Computed values

formula  symmetry  functional  theoretical energy gap [eV]
Au<sub>7</sub>In<sub>3</sub>  C2  DFT-PBE  0.00
Ba<sub>3</sub>Zr<sub>3</sub>In<sub>2</sub>N<sub>2</sub>  P-4m2  DFT-PBEsol  0.00